The reaction HF(g) → HF(surface, split or whole) on β-Si3N4(10-10) (4.5 NH2/nm², 4.5 NH/nm²) after uptake of 4.5 HF/nm² (1.32 nm² cell) was studied in r²SCAN+rVV10 (remark: not checked against measurements), where its coverage-averaged reaction energy, 0 → this coverage equals -1.54 eV and its average reaction energy from 3.0 per nm² to this coverage equals -1.47 eV.
Within ωB97X-D3(BJ), the gas-phase reaction Si(OCH3)3(CH2CH2CH3) + cyclo[NHSiH2NHSiH2] → Si(OCH3)2(CH2CH2CH3)(NHSiH2NHSiH2OCH3) (second reactant: a molecular model of a silazane ring of two Si; surface modeled: silicon nitride) is found to have a Si–O distance in the product (broken bond) of 5.81 Å, a MBO of the broken Si–O bond in the product of 0.00, a length of the new silicon–nitrogen bond in the reaction product of 1.71 Å, a Mayer bond order (MBO) of the newly formed Si–N bond in the product of 1.13, a length of the new silicon–oxygen bond in the reaction product of 1.65 Å and a Mayer bond order (MBO) of the newly formed Si–O bond in the product of 1.14.
Within r²SCAN+rVV10, a surface Al atom (bonded to 7 Al, and to O and C of the adsorbate; 0.3 Å above the adsorbate-free surface's top heavy atom) beside reacted CO2 (split into O (on Al) and CO (on Al)) on clean Al(111) surface (coverage 0.91 per nm²) (remark: other products may be lower) is found to have a minimum Al–Al bond length of 2.82 Å, a maximum bond distance r_max(Al–Al) of 3.01 Å, a surface–adsorbate Al–O bond length of 1.84 Å and a surface–adsorbate Al–C bond length of 2.04 Å.
An O atom (bonded to 1 In and 2 Ga; 2.76 Å from the defect) at interstitial H (charge -1; as H on metal; nearest metals Ga at 1.5 Å, Ga at 1.9 Å, Ga at 2.8 Å, In at 3.0 Å and Ga at 3.1 Å) in amorphous In-Ga-O with In:Ga = 1:2 was studied in DFT (r2SCAN) (remark: not checked against measurements; a learned potential made the glass; usually not the lowest form at this charge; without the cell's charged background, about 0.2 eV higher per unit of positive charge; with the core hole its sign may differ), where its O 1s binding energy shift in the initial-state approximation, relative to the O mean in the pristine film equals -0.36 eV and its O 1s binding energy shift in the initial-state approximation, relative to the same atom without the defect equals 0.14 eV.